## ordered InSe0.5S0.5 (R3m), two-dimensional crystal, 4L
r2SCAN+rVV10 results
remark: doubtful
ionization energy: 5.67 eV

## low quartz (silica), (0001) surface plane, 9.2 Å thick layer
BLYP results
ionization energy: 8.25 eV
expt.: SiO2 (amorphous): ionisation energy 9.4 eV

## antifluorite lithium sulfide, (111) surface plane, 6.6 Å thick layer
r2SCAN results
ionization energy: 4.94 eV

## Ga1 In2 P3 (I-4m2), (100) surface plane, 8.1 Å thick layer
PBE results
ionization energy: 5.13 eV

## monoclinic zirconia (P2_1/c), (100) surface plane, 10.1 Å thick layer
revPBE results
ionization energy: 6.91 eV

## ordered MgSe0.25Te0.75 (Cm), (010) surface plane, 11.3 Å thick layer
HSEsol results
ionization energy: 6.47 eV

## ordered GeS0.25Se0.75 (Pmc2_1), two-dimensional crystal, layer number N = 1
HSE06@PBE results
ionization energy: 4.75 eV

## tetragonal double perovskite Sr2GaSbO6, (100) surface plane, 8.3 Å thick layer
PBEsol results
ionization energy: 6.02 eV